We ran RPBE//rev-vdW-DF2 on the reaction Al(CH3)* → Al* + CH3* on Al-terminated Al3Ta(110) (remark: this method puts whole depositions too far uphill) and found that its surface reaction energy ΔE, each adsorbate in its own cell is -0.04 eV.
When the surface step Ir(CH2CHCHCH2)* + O* → Ir* + CH2CHCH(CH2)O* on the Ir(111) surface is calculated with RPBE//rev-vdW-DF2 (remark: this method puts whole depositions too far uphill), the surface reaction energy ΔE, each adsorbate in its own cell is 1.40 eV.
We ran optB88-vdW//rev-vdW-DF2 on I transfer from adsorbed SiClI2 to the Mo/Si-terminated tetragonal MoSi2(110) surface to give SiClI* and I* (remark: not checked against measurements) and found that its surface reaction energy ΔE, each adsorbate in its own cell is 0.16 eV.
We ran r2SCAN+rVV10//rev-vdW-DF2 on the surface reaction MoO(OH)* + H* → MoO* + H2O* on the Si-terminated Mo3Si(110) surface (remark: this method puts whole depositions too far uphill) and found that its surface reaction energy ΔE, each adsorbate in its own cell is 0.79 eV.